Simulation summary

Calculations on the complex formed by a Sn dopant on a Si site and an O monovacancy in α-quartz silicon dioxide (#154) (charge -1, spin 1/2, about C1 symmetry, nucleus: Sn with 3 O at 2.02 to 2.04 Å, part of the defect and with the most spin) with PBEsol on HSE06 geometries (remark: the isotropic part lacks core polarization) yield an isotropic ¹¹⁹Sn hyperfine coupling a of -7900 MHz and an axial ¹¹⁹Sn hyperfine coupling b (A∥ = a + 2b) of -184 MHz.